We ran PBEsol on HSE06 geometries on the Ti<sub>Hf</sub>–Al<sub>Hf</sub> center in ferroelectric orthorhombic hafnia (charge state 0, total spin 1/2, approximate point group C1) (remark: a lower, rearranged state exists; the electron may be partly the host's own) and found that its total aluminum spin population is -0.01 electrons, its total hafnium spin population is -0.01 electrons, its total oxygen spin population is 1.02 electrons and its total titanium spin population is 0.00 electrons.

When the band of the antisymmetric N-C stretch of CH3 bonded to N (mixed with the rock of CH3 bonded to N; the 3rd highest in wavenumber of 3 such; 2 modes per cell) at the reacting site after the step Hf(NMe2)4 → Hf(NMe2)3* + NMe2* on pristine AlN(10-10) (0.9 nm² surface cell) is calculated with HSE06-D3(BJ) (remark: the product may have lower forms), the intensity-weighted band center in the harmonic approximation is 1070 cm⁻¹.

When the reaction HCOOH* → HCO* + OH* on Ru(0001) precovered with 1.3 dmpd per nm² (1.59 nm² cell, dmpd: 2,4-dimethylpentadienyl) is calculated with rev-vdW-DF2 (remark: this method missed its lab check on clean surfaces' barriers; an adsorbed state may be short-lived), the E<sub>TS</sub> − E(separately adsorbed products) is 0.71 eV.

When Sc<sub>Hf</sub> in ordered Hf<sub>0.5</sub>Zr<sub>0.5</sub>O<sub>2</sub> (Pc, no. 7) (polar orthorhombic phase, Hf and Zr in alternate (001) planes, charge 0, spin 1/2, about C1 symmetry, nucleus: O with 1 Hf at 2.02 Å, 1 Zr at 2.12 Å and 1 Sc at 2.16 Å, 2.69 Å from the atom with the most spin) is calculated with DD-PBE0 on HSE06 geometries (remark: a lower, rearranged state exists), the isotropic ¹⁷O hyperfine constant A<sub>iso</sub> is -6.15 MHz, the uniaxial hyperfine constant b of the oxygen-17 nucleus (A∥ = a + 2b) is -8.21 MHz and the net unpaired spin inside the atomic Voronoi polyhedron is 0.047 electrons.

When the gas-phase silylation Rh(hfac)(CO)2 + SiH2Cl2 → Rh(SiHCl2)(CO)2 + Hhfac (Hhfac: hexafluoroacetylacetone (enol), hfac: hexafluoroacetylacetonate) is calculated with transition-state theory with Eckart tunneling on PBE0-D3(BJ)//ωB97X-D3(BJ) (remark: not checked against measurements), the log10 k<sub>HPL</sub> at 100 °C (k in cm³/molecule/s) is -27.1, the log10 k<sub>HPL</sub> at 200 °C (k in cm³/molecule/s) is -24.5, the log10 k<sub>HPL</sub> at 300 °C (k in cm³/molecule/s) is -22.8 and the log10 k<sub>HPL</sub> at 400 °C (k in cm³/molecule/s) is -21.6.

We ran PBEsol on HSE06 geometries on the Li<sub>Ga</sub>–Al<sub>Ga</sub> center in gallium(III) nitride (charge -1, spin 1/2, about C1 symmetry, nucleus: Ga with 4 N at 1.93 to 1.96 Å, 1.94 Å from the atom with the most spin, the higher in isotropic coupling's size of 2 such) and found that its ⁶⁹Ga nuclear quadrupole coupling eQV_zz/h is 13.8 MHz and its net unpaired spin inside the atomic Voronoi polyhedron is -0.002 electrons.

We ran DD-RSH-CAM on Ba<sub>Al</sub> in ordered Sc<sub>0.125</sub>Al<sub>0.875</sub>N (Cm, no. 8) (ordered-alloy cell, site 2a, N coordination number 4, mean interatomic distance to these N atoms 1.91 Å) (remark: a lower state may be missing; this method missed its lab check on levels) and found that its emission bandwidth at 300 K for electron capture by a center of charge 0 is 0.60 eV.

When an O atom (bonded to 1 In and 3 Zn; 3.38 Å from the defect) at an O vacancy holding one H (charge +1; as H on metal; the missing O was bonded to 1 In and 3 Zn; nearest metals Zn at 1.8 Å, Zn at 2.0 Å, In at 2.4 Å, Zn at 2.5 Å and Zn at 3.0 Å) in amorphous In-Zn-O with In:Zn = 1:3 is calculated with DFT-r2SCAN (remark: such values missed their lab check; a learned potential made the glass), the ¹⁷O QCC (C_Q) is -3.36 MHz and the EFG tensor asymmetry is 0.34.

When tetragonal P42/nmc HfO<sub>2</sub> with La and V substituting 3.12% and 3.12% of the cations, respectively (cell and ions relaxed to zero stress, single Hf<sub>30</sub>LaVO<sub>64</sub> SQS cell) is calculated with DFT-PBEsol (remark: the same calculation in r2SCAN+rVV10 missed its lab check; the tetragonal cell is distorted, and is tetragonal only on average; linear only in small fields), the average clamped static dielectric constant is 36.0, the minimum principal value of the static relative permittivity tensor at fixed strain is 20.5, the middle eigenvalue of the static dielectric tensor at fixed strain is 35.6 and the highest principal component of the static clamped-strain permittivity is 51.8.

We ran LAK on r²SCAN geometries on an O atom (bonded to 3 Ga at 1.78 to 1.96 Å) in amorphous Ga-Zn oxide (Ga:Zn = 2:1) (defect-free, quenched sample 8) (remark: such values missed their lab check; a learned potential made the glass) and found that its ¹⁷O QCC (C_Q) is 4.51 MHz.

We ran PBEsol on HSE06 geometries on the Zn<sub>Al</sub>–C<sub>Al</sub> center in corundum (aluminum oxide) (charge +1, spin 1/2, about C1 symmetry, nucleus: Al with 6 O at 1.83 to 1.99 Å, 1.83 Å from the atom with the most spin) and found that its e²qQ/h of ²⁷Al is -4.34 MHz and its net unpaired spin inside the atomic Voronoi polyhedron is -0.004 electrons.

When H_i in a-In-W-O (In:W = 5:1) is calculated with HISS + transition-state theory with r²SCAN prefactors (remark: a learned potential made the glass; the activation energy is too high, to judge by measurements on In-Ga-Zn oxides), the sample-to-sample spread (σ) of the diffusion activation energy E<sub>a</sub>, q = +1, over 100–400 °C is 0.24 eV.

When the reaction Bi(CH3)3(g) → Bi(CH3)2* + CH3* (dissociative adsorption; Bi(CH3)2 goes to the P atom and CH3 to the In atom) at two bonded surface atoms (bare In and bare P) on bare (110) face of InP (cell area 1.47 nm²) is calculated with rev-vdW-DF2//r²SCAN+rVV10 (remark: not checked against measurements), the reactant adsorption energy (negative if bound) is -0.78 eV and the ΔE<sub>rxn</sub> (separated reactants → product) is -1.31 eV.

We ran ωB97X-D3(BJ) on the gas-phase protolysis MoO2(acac)2 + H2O2 → MoO2(acac)(OOH) + Hacac (Hacac: acetylacetone (enol), acac: acetylacetonate) and found that its change in entropy from reactants to products at 298 K and 1 bar is 28.6 J/(mol K) and its zero-point vibrational energy contribution to the heat of reaction is 2.8 kJ/mol.

When the reaction H2O(g) → O(surface) + H2(g) on H-terminated Ge(111) (one H per top Ge) with 1.6 O per nm² adsorbed (1.25 nm² supercell) is calculated with RPBE//r²SCAN+rVV10 (remark: r2SCAN+rVV10 missed its lab check on metals), the integral reaction energy at this coverage, averaged from zero coverage is 0.07 eV.

When Rh<sub>Si</sub> in 4H-silicon carbide (4H polytype, charge -1, spin 1, on the hexagonal site of Si, about Cs symmetry, nucleus: Rh with 4 C at 2.01 to 2.08 Å, part of the defect and with the most spin) is calculated with DFT-HSE06 (remark: transition-metal guests' couplings missed their lab check; the ground state is unsure; the orbital term is left out, and may be large), the rhodium-103 principal hyperfine constant smallest in magnitude is 2.73 MHz, the second-largest-magnitude principal value of the ¹⁰³Rh hyperfine tensor is 18.9 MHz, the principal component of the ¹⁰³Rh A tensor largest in absolute value is 39.8 MHz and the core-polarisation contribution to A<sub>iso</sub>(Rh-103) is 7.80 MHz.

When a C atom (in C8H11O2Si; bonded to 3 H and O; one of 2 alike) of the adsorbed product of the step O-H* + SiPh(OMe)3 → O-SiPh(OMe)2* + MeOH on α-cristobalite SiO2(101) with 4.9 single silanols per nm² (coverage 0.61 per nm²) is calculated with HSE06 ΔSCF on r²SCAN+rVV10 geometries (remark: not checked against measurements; the product may have lower forms), the core-level C 1s binding-energy shift relative to C bonded to 3 H and O in gaseous SiPh(OMe)3 is 0.07 eV.

We ran DFT-r2SCAN on Mg on In's site next to N on O's site in bixbyite In2O3 (Ia-3) (charge +1, C1 symmetry, atom: the defect's Mg, with 5 O and 1 N as neighbours) and found that its on-site IFC along the stiffest principal axis (rest of the lattice fixed) is 12.6 eV/Å², its on-site force constant along the intermediate principal axis (all other atoms fixed) is 10.5 eV/Å² and its minimum principal value of the onsite force-constant tensor Φ<sub>ii</sub> (all other atoms clamped) is 7.73 eV/Å².

We ran rev-vdW-DF2 on an ordered monolayer of the thiol C10H5F17S (R-SH → RS* + ½ H2, R = 1H,1H,2H,2H-perfluorodecyl) on bare Pt(111) surface (grafting density 2.5 molecules/nm², 1 per simulation cell) (remark: this kind of calculation missed its lab check; such tilts were far too large) and found that its tail tilt angle θ from the surface normal is 54 °.

When an O vacancy holding one H (charge 0; as H on metal; the missing O was bonded to 2 In and 2 Zn; nearest metals In at 1.9 Å, Zn at 2.2 Å, In at 2.3 Å, Zn at 2.3 Å and In at 3.3 Å) in amorphous In-Ga-Zn-O (In:Ga:Zn = 4:2:3) is calculated with LAK on r²SCAN geometries (remark: not checked against measurements; a learned potential made the glass; this form is never the stable one in HSE06), the standard deviation σ of the entire In, Ga and H hyperfine pattern in ESR is 381.3 mT, the rms width of the whole ESR spectrum from In, Ga and H hyperfine coupling with the dominant nucleus omitted is 96.3 mT and the spin-density participation ratio normalised to a cell of about 170 atoms is 0.044.

We ran DFT-HSE06 on the Ti<sub>Zr</sub>–N<sub>O</sub> center in monoclinic zirconium dioxide (P2<sub>1</sub>/c, no. 14) (charge 0, spin 1/2, on the O site with 3 Zr at a mean 2.09 Å, about C1 symmetry, nucleus: Zr with 6 O at 2.05 to 2.25 Å and 1 N at 2.18 Å, 2.18 Å from the atom with the most spin) (remark: hardly checked against measurements for such a metal; this charge is never the stable one; the isotropic part is numerically unsure by about 3 MHz; the isotropic part lacks core polarization) and found that its ⁹¹Zr isotropic hyperfine coupling constant is 11.2 MHz.

We ran DFT-r2SCAN on Pr-doped m-HfO<sub>2</sub> (P21/c), 18.8 cat% Pr, with 4.69% compensating O vacancies (cell and ions relaxed to zero stress, single Hf<sub>26</sub>Pr<sub>6</sub>O<sub>61</sub> SQS cell) (remark: not checked against measurements) and found that its min(a<sub>pc</sub>, b<sub>pc</sub>, c<sub>pc</sub>) is 5.214 angstrom, its intermediate pseudo-cubic cell parameter is 5.259 angstrom and its longest pseudocubic lattice parameter is 5.353 angstrom.

We ran optB86b-vdW on r²SCAN geometries on Ga diffusing by the vacancy mechanism in ditantalum nitride (P-31m, no. 162) (Ta sublattice, paired with V_Ta, rich limits at the elemental references or the onset of spontaneous vacancy formation, other compounds not considered) (remark: the same calculation in r2SCAN missed its lab check; diffusion in real samples may be far faster) and found that its diffusion activation energy at the equilibrium vacancy concentration under Ta-rich conditions is 5.82 eV and its diffusion activation energy at the equilibrium vacancy concentration under N-rich conditions is 4.28 eV.

We ran DFT-r2SCAN on P63mc 4H-SiC with 1.56% substitution of Si by Se (7.6×10²⁰ cm⁻³) (r2SCAN cell dimensions of the dopant-free crystal, periodic neutral dopants, k site 4-fold coordinated by C, local point group 3m, spin-orbit effects excluded) (remark: not checked against measurements; another form is close in energy, and other methods may prefer it) and found that its dopant-induced VB edge shift (host-core reference) is -0.026 eV, its Bloch spectral weight of the VB edge is 99 %, its fraction of the valence band edge state on selenium is 0.3 %, its conduction-band shift ΔE<sub>c</sub> relative to the undoped crystal, aligned at the host cores is -0.117 eV, its remaining spectral weight at the bottom of the conduction band is 77 % and its Se-projected weight of the conduction-band edge is 10 %.